{"formula": "Ba2GaMg2", "sg": "P-1, triclinic", "case": "Al(Ga) center, sublattice concentration 1/6", "xc": "r2SCAN", "cell parameter a [Å]": 7.106, "unit cell dimension b [Å]": 7.110, "cell length c [Å]": 8.058, "average distance from the impurity site to the 4 nearest atoms [Å]": 2.940, "volumetric strain based on volume per atom [%]": 0.601}
{"formula": "BiBrCa4Te2", "sg": "I4/mmm, tetragonal", "xc": "HSE06", "cell parameter a [Å]": 6.344, "cell length c [Å]": 12.90}
{"formula": "MoNi2Cu", "sg": "P4/mmm", "case": "Co substituting for Ni, 1 in 16", "xc": "r2SCAN", "cell parameter a [Å]": 2.622, "cell length c [Å]": 6.931, "average distance from the impurity site to the 12 nearest atoms [Å]": 2.560, "volumetric strain based on volume per atom [%]": -0.047}
{"formula": "Nb2RhV3", "sg": "P6_3/mmc, hexagonal", "xc": "r2SCAN", "cell parameter a [Å]": 5.010, "cell length c [Å]": 8.349}
{"formula": "CoNi2Zn", "sg": "I4/mmm, tetragonal", "xc": "r2SCAN", "cell parameter a [Å]": 3.607, "cell length c [Å]": 6.893, "crystal density [g cm⁻³]": 8.949, "⟨dNN⟩ [Å]": 2.495, "minimum interatomic distance [Å]": 2.495}
{"formula": "A15 SnV3", "case": "Mo(Sn) center, sublattice concentration 1/8", "xc": "r2SCAN", "cell parameter a [Å]": 4.919, "average distance from the impurity site to the 12 nearest atoms [Å]": 2.693, "volumetric strain based on volume per atom [%]": -0.954}
{"formula": "AuBiLa", "sg": "P6_3/mmc, hexagonal", "xc": "r2SCAN", "cell parameter a [Å]": 4.785, "cell length c [Å]": 17.34}
{"formula": "thortveitite (O7Sc2Si2)", "sg": "C2/m, monoclinic", "case": "Nb(Si) center, sublattice concentration 1/8", "xc": "HSE06", "cell parameter a [Å]": 6.491, "unit cell dimension b [Å]": 8.582, "cell length c [Å]": 4.774, "average distance from the impurity site to the 4 nearest atoms [Å]": 1.902, "volumetric strain based on volume per atom [%]": 2.663}